Computed values

compound & case & method & remark & result \\
\hline
Al(CH3CH(CH2)CH3)3 adsorbed on Al/Co-terminated CoAl(110) precovered with 3.8 CO per nm² & supercell area of 1.6 nm² & r2SCAN+rVV10//rev-vdW-DF2 & the same calculation in rev-vdW-DF2 missed its lab check on clean surfaces; an adsorbed state may be short-lived; it may split as it lands; the slab's lower magnetic state isn't used & E$_{ad}$ (negative = bound) -1.82 eV; adsorption energy relative to that on the clean surface (positive = destabilized) 0.31 eV \\
AlMe3 adsorbed on amorphous SiO2 with 4.1 OH per nm² & molecular adsorbate, areal density 0.69 nm⁻² & rev-vdW-DF2//r2SCAN+rVV10 & the same calculation in r2SCAN+rVV10 missed its lab check; one small patch, and a learned potential made the glass; counts from the monomer, though the vapour can be largely dimers; the surface is metastable, as it has a lower form; at best metastable, as a reacted form is lower in r2SCAN+rVV10 & energy of adsorption, negative when adsorption is favorable -0.95 eV \\
Zr(NMe2)4 adsorbed on Si(111), with one H on each top Si atom & molecular adsorbate, areal density 0.87 nm⁻² & RPBE-D3//r2SCAN+rVV10 & not checked against measurements & energy of adsorption, negative when adsorption is favorable -0.62 eV \\
Al(hfac)(CH3)2 adsorbed on Rh(111) & hfac: hexafluoroacetylacetonate & rev-vdW-DF2 & this method missed its lab check; a bond is so stretched that an adsorbate may be little more than its pieces; some starts fell apart, so it may be short-lived & E$_{ad}$ (negative = bound) -2.60 eV; formation energy E$_f$ with respect to solid aluminum and gaseous CH$_4$, H$_2$O, HF and H$_2$ 6.56 eV \\